Relaxed structures from a DFT study of Ge on B's site at the B core of the 90° Shockley partial in BAs (F-43m)

They can include metastable forms and reference structures, such as a clean host or a free molecule. Learned potentials proposed many of the starting structures, and made any amorphous part.

The defect in the dipole's cell (As288B287Ge, charge -1), relaxed in r2SCAN:
576
Lattice="16.5858 -16.6472 0.0114 18.557 16.6472 -0.0169 0 0 13.5337" pbc="T T T"
As 17.329 -14.205 0.031
B 19.237 -13.491 0.028
As 13.285 -11.449 0.019
As 19.151 -11.42 0.02
B 15.236 -10.74 0.021
B 21.066 -10.697 0.013
As 9.278 -8.693 0.016
As 15.203 -8.659 0.017
As 21.039 -8.644 0.011
B 11.252 -7.974 0.005
B 17.16 -7.965 0.016
As 17.181 -5.889 0.016
As 22.986 -5.908 0.003
B 24.93 -5.258 0.018
B 7.244 -5.197 0.011
B 13.264 -5.182 0.012
B 19.142 -5.198 0.013
As 24.958 -3.213 0.018
As 30.645 -3.218 0
As 7.163 -3.115 0.003
As 13.35 -3.096 0.013
As 19.228 -3.125 0.015
B 3.213 -2.43 0.028
B 15.363 -2.417 0.015
B 21.19 -2.437 0.006
As 21.376 -0.363 0.004
As 32.366 -0.375 0.004
As 15.591 -0.342 0.026
B 6.68 0.391 0.043
B 17.568 0.351 0.011
As 17.797 2.424 0.013
As 29.996 2.365 0.018
As 6.475 2.493 0
As 12.094 2.58 0.015
B 25.812 2.978 0
B 19.784 3.117 0.011
B 31.936 3.122 0.014
B 14.024 3.196 0.011
As 25.843 5.106 -0.002
As 14.088 5.242 0.008
As 19.889 5.191 0.009
B 27.835 5.828 0
B 16.029 5.911 0.007
B 21.872 5.87 0.009
As 16.056 7.97 0.007
As 21.901 7.954 0.007
B 12.192 8.645 0.007
B 23.87 8.641 0.007
B 17.996 8.663 0.005
As 12.183 10.685 0.015
As 17.976 10.732 0.005
As 23.849 10.735 0.003
B 14.107 11.38 -0.004
B 19.914 11.431 0.005
As 19.837 13.507 0.007
B 15.946 14.18 0.001
B 26.897 -2.595 0.061
As 2.99 -0.337 0.073
B 1.001 0.355 0.05
B 11.85 0.566 0.199
As 27.119 -0.594 0.255
Ge 9.946 0.497 0.985
As 10.301 -3.01 1.6
As 29.437 -0.542 1.558
As 9.277 2.711 1.579
B 7.355 5.98 1.646
As 14.407 -14.219 1.717
B 16.331 -13.502 1.719
As 16.235 -11.43 1.712
As 22.036 -11.391 1.695
B 12.252 -10.792 1.709
B 18.169 -10.729 1.71
As 12.234 -8.681 1.702
As 18.136 -8.658 1.706
As 23.928 -8.637 1.679
B 8.289 -7.976 1.709
B 14.209 -7.974 1.71
B 20.076 -7.959 1.703
B 25.874 -7.998 1.694
As 25.872 -5.971 1.7
As 8.286 -5.851 1.699
As 14.23 -5.88 1.711
As 20.094 -5.895 1.703
B 27.803 -5.315 1.734
B 16.212 -5.196 1.71
B 22.042 -5.213 1.697
B 10.277 -5.134 1.653
As 4.24 -3.108 1.722
As 16.299 -3.116 1.715
As 22.108 -3.147 1.697
B 29.695 -2.567 1.691
B 24.058 -2.489 1.706
B 6.2 -2.374 1.735
B 12.399 -2.36 1.689
B 18.284 -2.426 1.708
As 18.468 -0.35 1.715
As 24.182 -0.403 1.67
B 20.445 0.34 1.694
B 33.239 0.343 1.704
B 14.735 0.367 1.743
As 26.726 2.293 1.738
As 14.911 2.445 1.709
As 20.733 2.408 1.702
As 3.636 2.456 1.712
B 28.868 2.967 1.699
B 16.87 3.13 1.708
B 22.77 3.076 1.697
B 5.512 3.198 1.692
B 11.191 3.321 1.688
As 28.824 5.105 1.693
As 16.968 5.201 1.702
As 22.852 5.162 1.7
As 11.215 5.33 1.692
B 24.857 5.819 1.704
B 13.152 5.947 1.697
B 18.93 5.893 1.701
As 24.875 7.941 1.697
As 13.162 7.982 1.699
As 18.965 7.968 1.699
B 15.093 8.664 1.698
B 20.924 8.66 1.698
As 15.072 10.718 1.698
As 20.907 10.743 1.698
B 16.994 11.421 1.696
B 22.862 11.45 1.698
As 16.919 13.488 1.694
B 18.83 14.2 1.697
As 18.62 16.291 1.709
As 27.795 -3.287 1.756
As 12.788 -0.296 1.785
B 26.157 0.266 1.828
B 3.965 0.377 1.773
As 6.035 -0.272 1.863
As 9.866 -0.33 3.247
B 9.399 -2.365 3.336
B 30.248 0.297 3.334
B 8.318 3.331 3.305
As 8.319 5.341 3.333
As 17.327 -14.205 3.411
B 19.236 -13.49 3.411
As 13.278 -11.457 3.399
As 19.148 -11.424 3.401
B 15.232 -10.747 3.401
B 21.066 -10.716 3.395
As 9.277 -8.694 3.398
As 15.201 -8.665 3.399
As 21.035 -8.66 3.392
B 11.247 -7.963 3.388
B 17.158 -7.97 3.398
B 22.965 -7.973 3.38
As 17.181 -5.894 3.398
As 22.97 -5.935 3.386
As 11.257 -5.844 3.375
B 24.912 -5.313 3.385
B 13.252 -5.167 3.403
B 19.141 -5.201 3.395
B 7.305 -5.126 3.403
As 24.923 -3.293 3.386
As 30.63 -3.198 3.405
As 13.316 -3.072 3.417
As 19.225 -3.13 3.395
As 7.289 -2.992 3.405
B 3.195 -2.434 3.406
B 15.347 -2.41 3.413
B 21.186 -2.444 3.391
As 21.346 -0.368 3.386
As 32.275 -0.382 3.359
As 2.967 -0.342 3.421
B 23.303 0.291 3.366
B 0.989 0.355 3.404
B 17.564 0.353 3.428
As 17.799 2.426 3.403
As 23.708 2.354 3.413
As 29.964 2.37 3.377
As 12.026 2.486 3.384
As 6.457 2.564 3.405
B 25.809 2.996 3.448
B 13.98 3.143 3.395
B 19.788 3.118 3.395
B 31.921 3.11 3.382
As 25.839 5.115 3.419
As 14.066 5.211 3.39
As 19.893 5.195 3.392
B 27.836 5.827 3.392
B 16.015 5.894 3.392
B 21.879 5.878 3.39
B 10.252 5.978 3.38
As 10.253 8.002 3.386
As 16.047 7.959 3.39
As 21.912 7.968 3.388
B 12.196 8.644 3.394
B 17.989 8.656 3.39
B 23.889 8.664 3.387
As 12.186 10.675 3.404
As 17.969 10.728 3.388
As 23.883 10.775 3.385
B 14.099 11.393 3.393
B 19.906 11.427 3.388
As 19.825 13.502 3.387
B 15.933 14.183 3.381
B 26.824 -2.597 3.457
As 15.573 -0.336 3.461
B 11.821 0.39 3.462
As 26.513 -0.59 3.677
B 6.931 0.57 3.702
B 8.554 0.575 4.466
As 9.186 2.539 4.948
As 24.249 -0.559 4.952
B 7.359 5.977 5.046
As 14.384 -14.224 5.097
B 16.318 -13.511 5.099
As 16.227 -11.437 5.095
As 22.031 -11.381 5.096
B 12.276 -10.759 5.09
B 18.164 -10.735 5.093
As 12.25 -8.664 5.082
As 18.13 -8.664 5.09
As 23.929 -8.636 5.073
B 8.287 -7.98 5.093
B 14.219 -7.966 5.089
B 20.07 -7.968 5.085
B 25.871 -7.981 5.086
As 25.869 -5.953 5.091
As 8.288 -5.859 5.092
As 14.239 -5.879 5.089
As 20.087 -5.907 5.086
B 27.806 -5.305 5.102
B 10.277 -5.153 5.083
B 16.22 -5.196 5.091
B 22.029 -5.235 5.08
As 27.787 -3.275 5.12
As 22.086 -3.184 5.08
As 4.219 -3.126 5.088
As 16.312 -3.12 5.095
As 10.3 -3.046 5.073
B 24.027 -2.575 5.071
B 29.65 -2.5 5.087
B 6.154 -2.373 5.089
B 12.346 -2.357 5.131
B 18.298 -2.425 5.091
As 18.501 -0.351 5.104
As 29.461 -0.408 5.073
B 20.475 0.345 5.088
B 33.198 0.339 5.074
B 3.844 0.373 5.121
As 26.974 2.338 5.125
As 14.889 2.442 5.098
As 20.732 2.416 5.089
As 3.629 2.463 5.093
B 16.862 3.124 5.09
B 22.75 3.092 5.087
B 28.946 3.074 5.091
B 5.51 3.22 5.099
B 11.127 3.186 5.069
As 11.176 5.245 5.067
As 16.964 5.199 5.086
As 22.847 5.174 5.085
As 28.874 5.161 5.082
B 13.123 5.903 5.08
B 18.929 5.888 5.084
B 24.845 5.85 5.09
As 13.148 7.951 5.081
As 18.964 7.964 5.081
As 24.87 7.955 5.082
B 15.084 8.646 5.08
B 20.922 8.655 5.081
As 15.068 10.704 5.079
As 20.903 10.736 5.078
B 16.989 11.421 5.078
B 22.855 11.439 5.077
As 16.915 13.494 5.077
B 18.831 14.2 5.078
As 18.616 16.291 5.075
As 5.795 -0.287 5.171
B 27.492 0.294 5.203
B 14.598 0.372 5.16
As 12.53 -0.264 5.261
As 8.658 -0.267 6.444
B 9.13 -2.337 6.676
As 21.435 -0.372 6.746
B 23.469 0.298 6.734
As 23.749 2.365 6.749
B 8.338 3.266 6.676
As 8.317 5.295 6.725
As 17.323 -14.206 6.793
B 19.232 -13.493 6.792
As 13.281 -11.452 6.787
As 19.147 -11.421 6.786
B 15.233 -10.743 6.788
B 21.062 -10.697 6.78
As 9.281 -8.692 6.786
As 15.202 -8.66 6.784
As 21.036 -8.645 6.778
B 11.256 -7.978 6.775
B 17.16 -7.966 6.783
B 22.968 -7.956 6.766
As 11.275 -5.874 6.761
As 17.183 -5.89 6.784
As 22.981 -5.914 6.774
B 24.921 -5.268 6.783
B 7.254 -5.178 6.781
B 13.266 -5.183 6.781
B 19.146 -5.199 6.781
As 24.956 -3.228 6.785
As 30.628 -3.202 6.771
As 7.184 -3.085 6.776
As 13.351 -3.096 6.785
As 19.235 -3.125 6.783
B 26.882 -2.601 6.818
B 3.209 -2.43 6.792
B 15.364 -2.417 6.785
B 21.205 -2.442 6.776
As 32.309 -0.375 6.784
As 2.982 -0.338 6.828
As 15.591 -0.342 6.802
B 30.338 0.287 6.79
B 0.987 0.354 6.801
B 6.724 0.398 6.85
B 17.574 0.35 6.787
As 17.799 2.424 6.783
As 29.98 2.361 6.789
As 6.483 2.495 6.778
As 12.066 2.558 6.796
B 25.821 3.013 6.772
B 19.788 3.115 6.782
B 31.925 3.116 6.781
B 14.002 3.182 6.78
As 25.846 5.125 6.769
As 14.077 5.232 6.776
As 19.891 5.191 6.778
B 27.839 5.833 6.772
B 16.02 5.907 6.775
B 21.875 5.871 6.779
B 10.246 5.955 6.756
As 10.249 7.987 6.761
As 16.051 7.968 6.773
As 21.904 7.957 6.775
B 12.193 8.635 6.769
B 23.874 8.648 6.776
B 17.993 8.662 6.772
As 12.184 10.668 6.775
As 17.973 10.733 6.77
As 23.856 10.745 6.771
B 14.098 11.388 6.764
B 19.911 11.432 6.77
As 19.832 13.508 6.771
B 15.932 14.184 6.767
As 27.089 -0.591 6.963
B 11.608 0.574 7.064
B 9.956 0.567 7.762
As 9.326 2.546 8.302
As 23.928 -8.638 8.449
B 10.28 -5.136 8.421
As 10.305 -3.017 8.361
B 7.356 5.977 8.415
As 14.407 -14.218 8.481
B 16.329 -13.5 8.483
As 16.235 -11.429 8.478
As 22.033 -11.386 8.461
B 12.255 -10.793 8.479
B 18.169 -10.726 8.476
As 12.238 -8.684 8.471
As 18.137 -8.655 8.474
B 8.29 -7.973 8.477
B 14.212 -7.975 8.477
B 20.078 -7.954 8.471
B 25.869 -7.992 8.465
As 25.87 -5.962 8.472
As 14.235 -5.881 8.478
As 20.101 -5.889 8.473
As 8.289 -5.847 8.467
B 27.809 -5.338 8.484
B 16.217 -5.196 8.477
B 22.049 -5.203 8.467
As 27.81 -3.327 8.495
As 4.235 -3.107 8.486
As 16.307 -3.116 8.481
As 22.127 -3.137 8.473
B 29.693 -2.564 8.478
B 24.082 -2.479 8.475
B 6.189 -2.366 8.498
B 12.389 -2.356 8.454
B 18.297 -2.425 8.477
As 29.425 -0.534 8.489
As 18.506 -0.352 8.473
As 24.263 -0.403 8.482
As 12.736 -0.283 8.532
B 20.509 0.337 8.464
B 26.202 0.277 8.534
B 33.242 0.344 8.461
B 3.945 0.378 8.532
B 14.702 0.367 8.497
As 26.738 2.302 8.491
As 14.904 2.443 8.472
As 20.753 2.407 8.467
As 3.631 2.459 8.475
B 28.87 2.963 8.472
B 16.866 3.128 8.473
B 22.788 3.068 8.47
B 5.504 3.207 8.454
B 11.176 3.313 8.454
As 28.828 5.103 8.466
As 16.966 5.2 8.467
As 22.86 5.159 8.466
As 11.203 5.316 8.461
B 24.861 5.825 8.475
B 13.142 5.94 8.464
B 18.928 5.892 8.467
As 24.877 7.945 8.467
As 13.159 7.976 8.466
As 18.964 7.967 8.464
B 15.089 8.662 8.463
B 20.923 8.661 8.464
As 15.069 10.717 8.462
As 20.906 10.743 8.463
B 16.991 11.422 8.461
B 22.86 11.452 8.464
As 16.915 13.49 8.458
B 18.825 14.2 8.458
As 18.615 16.292 8.46
As 6 -0.267 8.624
As 9.853 -0.243 9.776
B 8.34 3.285 10.021
B 22.972 -7.954 10.144
As 11.259 -5.847 10.137
B 9.402 -2.306 10.057
As 27.121 -0.587 10.125
B 30.386 0.294 10.129
As 29.989 2.361 10.15
As 12.03 2.487 10.138
As 8.327 5.309 10.083
B 10.248 5.976 10.144
As 19.821 13.501 10.15
As 17.327 -14.202 10.174
B 19.234 -13.484 10.174
As 13.286 -11.454 10.168
As 19.148 -11.417 10.167
B 15.237 -10.743 10.169
B 21.067 -10.707 10.159
As 9.279 -8.695 10.165
As 15.205 -8.662 10.167
As 21.041 -8.648 10.16
B 11.249 -7.965 10.155
B 17.162 -7.966 10.166
As 17.187 -5.89 10.166
As 22.986 -5.908 10.157
B 24.928 -5.259 10.159
B 13.254 -5.168 10.168
B 19.147 -5.195 10.164
B 7.305 -5.117 10.166
As 24.963 -3.216 10.172
As 30.643 -3.205 10.174
As 13.318 -3.073 10.173
As 19.24 -3.123 10.166
As 7.289 -2.977 10.16
B 26.894 -2.596 10.182
B 3.187 -2.434 10.167
B 15.349 -2.409 10.174
B 21.205 -2.434 10.166
As 21.41 -0.363 10.17
As 32.348 -0.37 10.153
As 2.948 -0.341 10.174
As 15.579 -0.335 10.199
B 23.387 0.283 10.202
B 0.984 0.356 10.16
B 11.794 0.405 10.203
B 17.576 0.353 10.177
As 23.729 2.348 10.187
As 17.804 2.426 10.162
As 6.454 2.571 10.154
B 25.816 2.988 10.209
B 13.98 3.147 10.16
B 19.794 3.116 10.157
B 31.932 3.116 10.151
As 25.846 5.11 10.186
As 14.065 5.213 10.155
As 19.896 5.194 10.155
B 27.838 5.827 10.161
B 16.014 5.894 10.157
B 21.881 5.875 10.155
As 10.251 8.002 10.153
As 16.046 7.959 10.154
As 21.913 7.967 10.153
B 12.196 8.644 10.161
B 17.989 8.656 10.155
B 23.889 8.666 10.154
As 12.189 10.676 10.169
As 17.969 10.727 10.153
As 23.882 10.778 10.151
B 14.106 11.388 10.162
B 19.905 11.426 10.153
B 15.946 14.186 10.152
B 6.877 0.569 10.417
B 8.524 0.562 11.077
As 9.179 2.517 11.698
As 12.251 -8.664 11.849
As 23.933 -8.632 11.829
B 25.873 -7.97 11.849
B 22.036 -5.215 11.85
B 10.276 -5.143 11.833
As 10.299 -3.026 11.8
B 6.139 -2.374 11.845
As 29.556 -0.401 11.842
B 20.472 0.344 11.849
B 33.268 0.343 11.849
B 11.126 3.177 11.823
As 11.174 5.242 11.83
As 16.967 5.2 11.849
As 28.877 5.154 11.848
B 13.122 5.904 11.847
B 18.93 5.888 11.848
B 7.361 5.977 11.79
As 13.147 7.955 11.849
As 18.964 7.963 11.846
As 24.87 7.951 11.848
B 15.086 8.642 11.847
B 20.922 8.653 11.846
As 15.073 10.697 11.845
As 20.9 10.734 11.843
B 16.994 11.417 11.846
B 22.851 11.436 11.842
As 16.925 13.49 11.844
B 18.839 14.2 11.847
As 14.401 -14.222 11.866
B 16.328 -13.505 11.868
As 16.233 -11.432 11.863
As 22.031 -11.378 11.857
B 12.278 -10.759 11.858
B 18.168 -10.73 11.861
As 18.135 -8.659 11.858
B 8.287 -7.979 11.856
B 14.219 -7.965 11.856
B 20.074 -7.961 11.853
As 8.287 -5.857 11.853
As 14.24 -5.878 11.854
As 20.095 -5.899 11.855
As 25.875 -5.936 11.856
B 27.814 -5.292 11.87
B 16.22 -5.195 11.856
As 27.808 -3.259 11.88
As 22.115 -3.161 11.856
As 4.21 -3.129 11.851
As 16.312 -3.118 11.857
B 24.048 -2.494 11.86
B 29.68 -2.501 11.857
B 12.352 -2.359 11.888
B 18.297 -2.423 11.854
As 24.363 -0.473 11.868
As 5.741 -0.283 11.904
As 18.501 -0.349 11.859
B 27.551 0.269 11.929
B 3.807 0.378 11.877
B 14.621 0.371 11.898
As 26.98 2.306 11.878
As 14.897 2.445 11.856
As 20.733 2.414 11.853
As 3.624 2.468 11.854
B 16.867 3.125 11.852
B 22.752 3.091 11.852
B 28.95 3.063 11.854
B 5.509 3.223 11.854
As 22.847 5.172 11.85
B 24.846 5.843 11.855
As 18.652 16.295 11.852
As 12.575 -0.274 11.959
As 8.51 -0.388 12.967
B 9.107 -2.389 13.408
B 8.32 3.287 13.418
B 22.973 -7.954 13.527
As 11.271 -5.865 13.521
B 23.351 0.283 13.487
B 30.425 0.298 13.526
As 23.718 2.348 13.523
As 8.309 5.313 13.474
B 10.247 5.956 13.516
As 10.251 7.99 13.523
